Simulation summary

CsHgPaBr6 in P-31c | r2SCAN+rVV10 | E_form -1.49 eV atom⁻¹
AlCaSi in #109 | r2SCAN meta-GGA | reflectance trough wavelength 480 nm | R at the reflectance dip 37 %
CuNa₂AsS₄ in #82 | r2SCAN meta-GGA | NN As–S separation 2.20 Å | NN Cu–S separation 2.28 Å | NN Na–S separation 2.74 Å
AlPtPdLa in #187 | r2SCAN meta-GGA | NN Pt–Al separation 2.58 Å | NN Pd–Al separation 2.65 Å | NN La–Pt separation 3.09 Å
C12H10N4 in P21/c | r2SCAN+rVV10 | volume per atom 9.6 Å^3/atom
PtMn₃Te₈ in #166 | r2SCAN+rVV10 | total magnetic moment per atom 0.78 μB per atom
Y3Mg2Pd3 in P63/mcm | r2SCAN meta-GGA | Fermi-level DOS projected onto Y 4d orbitals (per eV per Y atom) 1.16 | Fermi-level DOS projected onto Pd 4d orbitals (per eV per Pd atom) 0.14
PmNaK₂Br₆ in #14 | r2SCAN+rVV10 | mean K Bader volume 22.0 Å³ | mean Na Bader volume 9.4 Å³ | mean Pm Bader volume 18.6 Å³ | mean Br Bader volume 42.5 Å³